We ran DFT-PBEsol on a neutral zinc-site vacancy in Ti2Rh9Zn in P4/mmm (48-site supercell) and found that its mean density of states in a window of roughly ±0.4 eV centred on EF is 0.942 states/eV per atom.
We ran SCAN on AlB2-type WB2 in P6/mmm and found that its mean density of states in a window of roughly ±0.4 eV centred on EF is 0.441 states/eV per atom.
We ran HISS on Ge substituting for O in CuO in P42/mmc (5% Ge) and found that its mean density of states in a window of roughly ±0.4 eV centred on EF is 0.284 states/eV per atom.
When Ti8MoSi3C3 in Cm (dopant pair: middle) is calculated with DFT (LDA), the mean density of states in a window of roughly ±0.4 eV centred on EF is 0.559 states/eV per atom.
When tin substituting for gallium (site 1 of 3) in ordered In0.25Ga0.75Te in P63mc (1 out of 18) is calculated with rVV10, the mean density of states in a window of roughly ±0.4 eV centred on EF is 0.095 states/eV per atom.
We ran DFT (LDA) on A15 V3Sn and found that its mean density of states in a window of roughly ±0.4 eV centred on EF is 1.374 states/eV per atom.
We ran DFT-r2SCAN on niobium substituting for tantalum (site 1 of 2) in Ta2MoSi2C5 in P3m1 (12.5% Nb doping) and found that its mean density of states in a window of roughly ±0.4 eV centred on EF is 0.411 states/eV per atom.
We ran DFT (LDA) on ordered Hf0.5Zr0.5Au in P4mm and found that its mean density of states in a window of roughly ±0.4 eV centred on EF is 0.505 states/eV per atom.
We ran HISS on Hf3Ti4N7 in R-3m and found that its mean density of states in a window of roughly ±0.4 eV centred on EF is 0.285 states/eV per atom.
We ran DFT-HSE06 on vanadium substituting for molybdenum (site 1 of 3) in Mo3SnS7Te in P3m1 (1 out of 9) and found that its mean density of states in a window of roughly ±0.4 eV centred on EF is 0.089 states/eV per atom.
When W3Ta2MoAl2 in Pm is calculated with DFT-r2SCAN (remark: doubtful: the average over energy may be far from the value at the Fermi level itself, and can even change the other way), the mean density of states in a window of roughly ±0.4 eV centred on EF is 0.601 states/eV per atom.
When YSc2Pt9 in P4/mmm is calculated with DFT-PBEsol, the mean density of states in a window of roughly ±0.4 eV centred on EF is 0.625 states/eV per atom.
We ran DFT-PBEsol on a neutral gallium-site vacancy (next to 6 Hf and 8 Pd) in HfPd3Ga2 in P-3m1 (36-site supercell) and found that its mean density of states in a window of roughly ±0.4 eV centred on EF is 0.448 states/eV per atom.
We ran WC on boron substituting for nitrogen (site 3 of 3) in Sc4HfN5 in Immm (20% B doping) and found that its mean density of states in a window of roughly ±0.4 eV centred on EF is 0.301 states/eV per atom.
When neutral interstitial palladium in Ti4PdS8 in C2/m (26-site supercell) is calculated with HISS, the mean density of states in a window of roughly ±0.4 eV centred on EF is 0.176 states/eV per atom.
We ran DFT-HSE06 on osmium substituting for iron in Mn3Fe2Ge3 in P63/mcm (1 out of 8) and found that its mean density of states in a window of roughly ±0.4 eV centred on EF is 0.314 states/eV per atom, its spin polarization near EF is -6.86 %, its M_tot per cell is 64.58 μ_B and its maximum local spin moment is 4.021 μ_B.
When silicon substituting for aluminum (site 3 of 5) in Sr2MgAl7 in P-4m2 (1 out of 28) is calculated with r2SCAN+rVV10, the mean density of states in a window of roughly ±0.4 eV centred on EF is 0.242 states/eV per atom.
We ran TASK on Y2IrNiB2N2 in P-4m2 and found that its mean density of states in a window of roughly ±0.4 eV centred on EF is 0.271 states/eV per atom.
When Li substituting for Au in Au2AgIn2Sn in P-4m2 (1 in 8) is calculated with HISS, the mean density of states in a window of roughly ±0.4 eV centred on EF is 0.302 states/eV per atom.
When Ru substituting for Co in TaCoAl5 in P4/mmm (1 in 4) is calculated with DFT-r2SCAN, the mean density of states in a window of roughly ±0.4 eV centred on EF is 0.425 states/eV per atom.
We ran HSEsol on Hf substituting for Nb (site 2 of 3) in ZrNb5C5 in P-1 (1 in 15) and found that its mean density of states in a window of roughly ±0.4 eV centred on EF is 0.290 states/eV per atom.
When a neutral Sc vacancy (next to 3 Al, 7 Ga and 3 Pt) in Sc2Pt2Ga3Al in Cm (32-atom cell) is calculated with DFT-HSE06, the mean density of states in a window of roughly ±0.4 eV centred on EF is 0.371 states/eV per atom.
We ran v2-sregTM on a neutral titanium-site vacancy (site 2 of 2) in WTi3Mo2C6 in C2/m (36-site supercell) and found that its mean density of states in a window of roughly ±0.4 eV centred on EF is 0.315 states/eV per atom.
When antimony substituting for sulfur (site 2 of 3) in HfSnS3Te in P3m1 (1 out of 12) is calculated with HSE06+D3(BJ) (remark: doubtful), the mean density of states in a window of roughly ±0.4 eV centred on EF is 0.178 states/eV per atom.
When Mg2In3MnS8 in R-3m is calculated with DFT-HSE06, the mean density of states in a window of roughly ±0.4 eV centred on EF is 0.129 states/eV per atom, the spin polarization near EF is 99.77 % and the maximum local spin moment is 4.244 μ_B.
We ran DFT-HSE06 on a neutral hydrogen interstitial defect in Ba2Pd6BAs in C2/m (30-site supercell) and found that its mean density of states in a window of roughly ±0.4 eV centred on EF is 0.360 states/eV per atom.
When Ga12Al4AsN13P2 in Pm (two solute atoms near each other) is calculated with DFT-PBEsol, the mean density of states in a window of roughly ±0.4 eV centred on EF is 0.057 states/eV per atom and the energy change ΔE on forming the pair from isolated defects is -0.386 eV.
We ran rSCAN on Zr4In2AlGa in P4/mmm and found that its mean density of states in a window of roughly ±0.4 eV centred on EF is 0.571 states/eV per atom.
We ran rVV10 on Br substituting for Se (site 2 of 5) in Hf5S3Se5Te2 in P3m1 (1 in 15) and found that its mean density of states in a window of roughly ±0.4 eV centred on EF is 0.257 states/eV per atom.
When Ba2Au2Sn in C2/m is calculated with r2SCAN+rVV10, the mean density of states in a window of roughly ±0.4 eV centred on EF is 0.364 states/eV per atom.
We ran vdW-DF-cx on L12 NbRh3 and found that its mean density of states in a window of roughly ±0.4 eV centred on EF is 0.644 states/eV per atom.
We ran DFT-r2SCAN on antimony substituting for germanium in tungsten digermanide in I4/mmm (1 out of 18) and found that its mean density of states in a window of roughly ±0.4 eV centred on EF is 0.231 states/eV per atom.